First-principles data

* trigonal InGaP2 (indium gallium phosphide) in P3m1, (11-20) surface, 6.0 Å slab: HSE06@PBE electron affinity 4.2 eV
* (100)-oriented monoclinic BiBrCdS2 surface in C2/m, 19.9 Å slab: DFT-PBE electron affinity 4.2 eV
* monoclinic GeSe6Sn2 in C2/m, isolated sheet, 2 layers thick: PBE+D3 electron affinity 5.5 eV
* monoclinic MoWTe4 (molybdenum tungsten telluride) in C2/m, isolated sheet, 4 layers thick: rVV10 electron affinity 4.0 eV
* (100)-oriented tetragonal C2GeSi2Sn surface in I-4m2, 3.5 Å slab: DFT-r2SCAN electron affinity 3.6 eV
* monoclinic LiAgCo2O4 (lithium silver cobalt oxide) in C2/m, (010) surface, 5.7 Å slab: DFT-PBE electron affinity 4.2 eV
* monoclinic SSeSn in C2/m, isolated sheet, 1L nanosheet: r²SCAN+D3(BJ) electron affinity 5.2 eV
* beta-Si3N4 in P63/m, (0001) surface, 4.4 Å film: DFT-PBE electron affinity 4.6 eV; vs experiment: Si3N4 (amorphous): electron affinity 2 eV